Calculated properties

Within r2SCAN on r2SCAN+rVV10 geometries, a surface Co atom (bonded to H and 9 Co; 0.1 Å above the adsorbate-free surface's top heavy atom) beside intact adsorbed SiH(NMe2)3 on Co(0001) (clean surface) (adsorbate coverage of 1.19 per nm²) (remark: at best metastable, as a reacted form is lower) is found to have a Bader charge of Co (ground state) of 0.00 e, a Bader charge of Co (with the core hole, counting its charge) of -0.09 e, a local spin moment of Co (ground state) of 1.71 μB and a local spin moment of Co (with the core hole) of 0.46 μB.